[PBEsol] MnFePtPd9 (P3m1): V/N = 14.3 A^3/atom